{"compound": "aluminum nitride", "space_group": "P6_3mc", "system": "substitutional Sc on the Al site at a pure-screw threading dislocation (b = c), Burgers vector [0001], line along [0001], lowest core structure found, one defect per 10.0 Å of line", "method": "dielectric-dependent r2SCAN hybrid on r2SCAN geometries", "remark": "the same calculation in r2SCAN missed its lab check in Si", "binding energy to the dislocation (positive if they attract, charge 0) [eV]": 2.56}
{"compound": "gallium arsenide", "space_group": "F-43m", "system": "Ge on As's site at the Ga core of the perfect 60° dislocation, Burgers vector 1/2⟨110⟩, line along ⟨110⟩, glide plane (111), core structure: glide set, with a 5/7 ring and a single period, one defect per 16.0 Å of line", "method": "r²SCAN", "remark": "this method missed its lab check in Si; includes the potential of a charged line, which depends on the cell", "binding energy to the dislocation (positive if they attract, charge -1) [eV]": 0.48}